Simulation summary

Mo on Zr's site in monoclinic ZrO2 [P21/c] (charge -1, spin 3/2, about C1 symmetry, nucleus: Zr with 7 O at 2.06 to 2.27 Å, 3.18 Å from the atom with the most spin) was studied in HSE06 hybrid DFT (remark: hardly checked against measurements for such a metal; the isotropic part is numerically unsure by about 3 MHz; the isotropic part lacks core polarization), where its ⁹¹Zr hyperfine interaction tensor eigenvalue closest to zero equals -3.76 MHz, its ⁹¹Zr principal hyperfine coupling constant of intermediate magnitude equals -4.14 MHz and its ⁹¹Zr hyperfine interaction tensor eigenvalue of greatest magnitude equals -4.73 MHz.